Computed values

compound; symmetry; system; functional; result
diamond-cubic Ge; Fd-3m; interstitial B; HSE06 hybrid DFT; dNN(B–Ge) at q = -1 2.00 Å
GeAsSe; Pnna, No. 52; B substitutional on Se; HSE06 hybrid DFT; "dNN(B–Ge) at q = +1 1.99 Å; displacement of B from the lattice site in charge state +1 1.49 Å; dNN(B–Ge) at q = 0 2.03 Å; displacement of B from the lattice site in charge state 0 1.50 Å; dNN(B–Ge) at q = -1 2.03 Å; displacement of B from the lattice site in charge state -1 1.54 Å"